{"compound": "monoclinic GeSi₂N₄", "space_group": "P2₁/m", "system": "Vac_N⁰ (site 2 of 4), 28-atom cell", "method": "AM05", "remark": "doubtful", "net spin magnetic moment per cell [μ_B]": 0.483, "largest local magnetic moment (spin contribution) [μ_B]": 0.111}
{"compound": "trigonal Al₃PAs₂", "space_group": "P3m1", "system": "(11-20) facet, 4.0 Å film", "method": "PBE+D3", "IP [eV]": 5.74}